compound; space group; case; method; remark; result
Mo₂NbW₃; No. 123; (101)-oriented surface, 12.0 Å film; rev-vdW-DF2; -; work function 4.3 eV
Al₄Ir₂Mn; No. 166; (0001)-oriented surface, 20.1 Å film; LDA; -; calculated band-gap energy 0.0 eV
Al₂CaZn₂; No. 139; (100)-oriented surface, 8.2 Å film; HSE06; doubtful; work function 3.9 eV
AcCuO₆Te; No. 149; neutral O vacancy defect, 27-atom cell, from the pure elements; r2SCAN; doubtful: two programs disagree under PBEsol; E_form 2.3 eV
FeHf₂V₃; No. 194; (10-10)-oriented surface, 4.4 Å film; PBEsol; -; work function 3.7 eV
AgAl₃Co₂; No. 123; (110)-oriented surface, 4.0 Å film; LDA; -; calculated band-gap energy 0.0 eV
Na₂Nb₂SSe₃; No. 156; neutral H interstitial defect, 32-atom cell, from the pure elements; r2SCAN; -; E_form 0.8 eV
BeCuGaSe₄Zn; No. 82; -; PBEsol; -; enthalpy of formation -0.6 eV/atom